DFT results

Task: estimate the HSE06 result for a vacancy–Ti defect pair (V(Mg)–Ti(Mg)) in rock-salt magnesium oxide (charge +2, spin 1, about C2v symmetry, nucleus: Mg with 6 O at 2.00 to 2.24 Å, 2.24 Å from the atom with the most spin, mean of 2 alike) (remark: HSE06, which gave the structure, may spread the hole too far; the isotropic part lacks core polarization).
Answer: ²⁵Mg HFC principal component Aii (smallest in magnitude) 2.06 MHz, ²⁵Mg A-tensor eigenvalue ranked second by absolute value 3.21 MHz and magnesium-25 hyperfine interaction along the principal axis of strongest coupling 3.21 MHz